DFT results

C vacancy with 2 N in place of 2 Si beside it near the interface of SiO2 on the polar faces of 4H-SiC, 3.8 Å deep in 4H-SiC, interface 1, Si-face (0001) 4H-SiC/SiO₂ by HSE06 (remark: one site in one model) => net magnetic moment (spin only) in charge state +1 1 μB, peak single-atom spin from Hirshfeld population analysis, on Si, in the +1 charge state 0.34 μB
N vacancy near the interface of SiO₂ on polar Al₀.₂₅Ga₀.₇₅N surfaces, interface 2: N-polar Al₀.₂₅Ga₀.₇₅N(000-1) against SiO₂, site 5.9 Å into Al₀.₂₅Ga₀.₇₅N with 2 Al and 2 Ga neighbours by HSE06 (remark: one site in one model) => net magnetic moment (spin only) in charge state 0 1 μB, d_min(Al-Ga) across the vacancy, q = 0 2.91 Å, peak single-atom spin from Hirshfeld population analysis, on Ga, in the 0 charge state 0.20 μB
H interstitial (H_i) near the interface, o-HfO₂(100) on a-SiO₂, depth of 0.9 Å in amorphous SiO₂ from interface 1, 1 O neighbor(s) in charge state +1, 1 Si neighbor(s) in charge state -1 by HSE06 (remark: one site in one model) => net magnetic moment (spin only) in charge state -1 0.00 μB, d_min of the H atom (bond to Si, q = -1) 1.480 Å, intrinsic atomic orbital charge, H atom, q = -1 -0.16 e
N3≡Ga• + SH near the polar-face Si₃N₄/GaN interface, 0.6 Å deep in GaN, interface 1, Ga-face (0001) GaN/Si₃N₄ by HSE06 (remark: one site in one model; the passivant also bonds to other atoms; its depth differs with its charge) => net magnetic moment (spin only) in charge state +2 0.00 μB